TiO2-II (space group Pbcn) (at 6 GPa) was studied in DFT-r2SCAN, where its harmonic mean of the directional hole effective masses equals 1.106 m0. Measurements on TiO2 (anatase, I41/amd) at ambient pressure find a hole mass of 0.8 m_e (298 K). CuPb2O2Br (space group R-3m) was studied in PBE+U (remark: doubtful), where its harmonic mean of the directional hole effective masses equals 1.054 m0. Within DFT-PBE, Mg4SSe2Te (space group P3m1) is found to have a harmonic mean of the directional hole effective masses of 0.501 m0, a Hill shear modulus of 15.11 GPa, a Hill-averaged Young's modulus of 40.62 GPa, an elastic stiffness coefficient c11 of 65.75 GPa and an elastic stiffness coefficient c12 of 34.90 GPa. NbYO4 (space group P21) ((001) biaxial strain, ε = -1%) was studied in DFT-r2SCAN, where its harmonic mean of the directional hole effective masses equals 1.727 m0, its energy relative to the unstrained structure equals 2.771 meV per atom and its mean in-plane stress σ_∥ (positive = tensile) equals -3.405 GPa. Within GLLB-SC, CdMg3O4 (space group Pm-3m) ((001) biaxial strain, ε = -2%) (remark: doubtful) is found to have a harmonic mean of the directional hole effective masses of 0.747 m0. Within DFT-PBE, TaAlCa2O6 (space group P4/mmm) is found to have a harmonic mean of the directional hole effective masses of 1.202 m0. rhombohedral Al4C3 was studied in DFT-PBEsol, where its harmonic mean of the directional hole effective masses equals 0.737 m0. Within PBE+D3(BJ), Ga2In2SSe3 (space group P3m1) is found to have a harmonic mean of the directional hole effective masses of 0.183 m0, a Hill shear modulus of 17.01 GPa, a Hill-averaged Young's modulus of 42.61 GPa, an elastic stiffness coefficient c11 of 75.76 GPa and an elastic stiffness coefficient c12 of 22.72 GPa.